DFT results

- aqueous [Cu(NH3)(H2O)2]⁺, T-shaped, singlet: B3LYP-D4/C-PCM with 12 explicit outer waters avg. d(Cu–NH3) 1.926 Å, mean bond length ⟨Cu–Ow⟩ 2.234 Å, number of H-bonds donated to outer-shell waters 6, number of H-bonds accepted from outer-shell waters 3